Crystal  Symmetry  Method  Result
SrCa6Rh  C2/c  r2SCAN meta-GGA  electron occupation of the 4d subshell per rhodium atom 9.2; occupied Rh 4d band centre relative to EF -2.13 eV
NbCuGeSi  P4/nmm  r2SCAN meta-GGA  K0 163 GPa
W2OF8  P1  r2SCAN+U+rVV10  average partial charge on tungsten by Bader partitioning 3.11 e; average partial charge on oxygen by Bader partitioning -1.07 e; average partial charge on fluorine by Bader partitioning -0.64 e
TiMoRe  Cmcm  r2SCAN meta-GGA  E_form -0.37 eV per atom
AuBrF6  P2_1  r2SCAN+rVV10  average partial charge on gold by Bader partitioning 1.57 e; average partial charge on bromine by Bader partitioning 1.61 e; average partial charge on fluorine by Bader partitioning -0.53 e
Y4ZrSi3  P-31m  r2SCAN meta-GGA  EFG tensor eigenvalue Vzz for Zr 2.36 ×10²¹ V/m²; EFG asymmetry parameter η at the Zr site 0.00; magnitude of e²qQ/h at the Zr site 10.1 MHz; highest Zr NQR frequency 3.02 MHz; EFG tensor eigenvalue Vzz for Si 3.18 ×10²¹ V/m²; EFG asymmetry parameter η at the Si site 0.06
Zr2Ir  I4/mcm  r2SCAN meta-GGA  average partial charge on zirconium by Bader partitioning 1.17 e; average partial charge on iridium by Bader partitioning -2.35 e
Hf4CoCu3  Pmm2  r2SCAN meta-GGA  N(EF) with SOC 0.71 per eV per atom; atomization energy per atom with SOC 5.23 eV per atom